Computed values

When interstitial H in amorphous InGaZnO4 of low density (5.24 g/cm³) (mean over sites) is calculated with hybrid DFT (HSE06) (remark: a learned potential made the glass; not checked against measurements; in r2SCAN it would probably ionise first at some sites; a larger cell would probably lower r2SCAN's barrier at some sites), the lowest single-hop barrier (charge -1, from H on metal to a hydroxyl) is 1.16 eV. When an O vacancy holding two H in amorphous In-Zn oxide (In:Zn = 1:5) (averaged over sites) is calculated with HISS (remark: a learned potential made the glass; not checked against measurements; in r2SCAN it would probably ionise first at some sites), the lowest single-hop barrier (charge 0, H moves among the metals) is 1.10 eV. We ran hybrid DFT (HSE06) on (H2)_i in a-GaZnO (Ga:Zn = 1:5) (average over sites adjacent to voids) (remark: a learned potential made the glass; not checked against measurements) and found that its lowest single-hop barrier (charge 0, from H2 to one H on metal and a hydroxyl) is 0.53 eV and its lowest single-hop barrier (charge 0, H2 moves to another place) is 0.81 eV. When an O vacancy holding one H in amorphous In-Ga oxide (In:Ga = 1:1) (averaged over sites) is calculated with HSE06 (relaxed in HSE06) (remark: a learned potential made the glass; not checked against measurements; in r2SCAN it would probably ionise first at some sites), the lowest single-hop barrier (charge +1, from H on metal to a hydroxyl) is 1.19 eV and the lowest single-hop barrier (charge +1, H moves among the metals) is 1.57 eV. We ran HSE06 (relaxed in HSE06) on vacant O site in amorphous In–Ga–Zn oxide (In:Ga:Zn = 3:1:2) (averaged over sites) (remark: a learned potential made the glass; not checked against measurements) and found that its lowest single-hop barrier (charge +2, the vacancy moves) is 0.62 eV.